First-principles data

When the gas-phase dissociative electron attachment e⁻ + EtCOOH → CH2C(O)OH + CH3⁻ (parent molecule: propionic acid) is calculated with r2SCAN-D4//ωB97X-D3(BJ) (remark: not checked against measurements), the 0 K thermochemical threshold energy is 3.43 eV.

When the gas-phase dissociative ionization e⁻ + InMe2Et → InMeEt⁺ + CH3 + 2 e⁻ is calculated with B2GP-PLYP-D3(BJ)//ωB97X-D3(BJ) (remark: not checked against measurements), the 0 K thermochemical threshold energy is 8.31 eV.

We ran r2SCAN-D4//ωB97X-D3(BJ) on the reaction Sn(O)H(g) + e⁻ → SnH⁺(g) + O(g) + 2e⁻ (remark: not checked against measurements) and found that its 0 K thermochemical threshold energy is 11.31 eV.

When the gas-phase dissociative electron attachment e⁻ + SnMe2(OMe)2 → SnMe2(OMe) + OCH3⁻ is calculated with PBE0-D3(BJ)//ωB97X-D3(BJ) (remark: not checked against measurements), the 0 K thermochemical threshold energy is 1.86 eV.

When the dissociative (e,2e) ionization of gas-phase Ir(NH2)3 to NH2⁺ and neutral Ir(NH2)2 is calculated with PBE0-D3(BJ)//ωB97X-D3(BJ) (remark: not checked against measurements; includes a large, rough spin-orbit shift), the 0 K thermochemical threshold energy is 14.52 eV.

We ran r2SCAN-D4//ωB97X-D3(BJ) on the gas-phase dissociative electron attachment e⁻ + V(NMe2)4 → V(NMe2)3 + NMe2⁻ (remark: not checked against measurements) and found that its 0 K thermochemical threshold energy is 2.63 eV.

We ran ωB97M-V//ωB97X-D3(BJ) on the gas-phase dissociative ionization e⁻ + TaHCl2 → TaHCl⁺ + Cl + 2 e⁻ (remark: not checked against measurements) and found that its 0 K thermochemical threshold energy is 12.74 eV.

When the gas-phase ion-pair formation e⁻ + AlCl(NEtMe) → AlCl⁻ + NEtMe⁺ (rearranged) + e⁻ is calculated with PBE0-D3(BJ)//ωB97X-D3(BJ) (remark: not checked against measurements), the 0 K thermochemical threshold energy is 6.90 eV.